Computed values

hydroxylated (001)-oriented monoclinic HfO₂ surface with 7.6 × 10¹⁴ bridging OH/cm², band of the Hf-Cl stretch of Cl bonded to Hf (one mode per cell) at the reacting site after the step O-H* + (O)2HfCl2* → (O)3HfCl* + HCl (earlier: HfCl4 binds at O-H and loses Cl as HCl, then the grafted group loses Cl as HCl to another O-H; one surface proton had also moved), simulation cell of 1.1 nm²; rev-vdW-DF2 (remark: not checked against measurements; the product may have lower forms); surface-normal component of the infrared intensity per cell: 23 km/mol
hydroxylated hexagonal La₂O₃(0001) with 10.0 × 10¹⁴ OH per cm², band of the bend of OH bonded to two La (the highest in wavenumber of 3 such; one mode per cell) at the reacting site before the step O-H* + MoO2Cl2 → O-MoO2Cl* + HCl, simulation cell of 1.2 nm²; DFT (PBEsol) (remark: not checked against measurements; one of several forms of this termination); surface-normal component of the infrared intensity per cell: 1.4 km/mol
(101)-oriented alpha-cristobalite SiO₂ with 4.9 Q3 Si-OH surface sites per nm², band of the bend of OH bonded to Hf and Si (one mode per cell) at the reacting site before the step O-HfCl3* + iPrOH → O-HfCl2(OiPr)* + HCl (earlier: HfCl4 binds at O-H and loses Cl as HCl), simulation cell of 1.6 nm²; DFT (PBEsol) (remark: not checked against measurements; rough, from few k-points); in-plane infrared intensity Ix + Iy per cell: 89 km/mol
pristine Ag(111) slab, band of the umbrella of CH3 bonded to N (mixed with the antisymmetric deformation of CH3 bonded to Si; 2 modes per cell) at the reacting site after the step SiMe3(NMe2) → SiMe3* + NMe2*, simulation cell of 1.2 nm²; DFT (PBEsol) (remark: not checked against measurements; the product may have lower forms); surface-normal component of the infrared intensity per cell: 0.3 km/mol